Computed values

With DFT (r2SCAN), we obtain for FeCrYSi₂ (space group I4̄m2) a mean Bader effective charge Q_B of Y of 1.69 e, a mean Bader effective charge Q_B of Cr of 0.46 e, a mean Bader effective charge Q_B of Fe of -0.18 e and a mean Bader effective charge Q_B of Si of -0.99 e.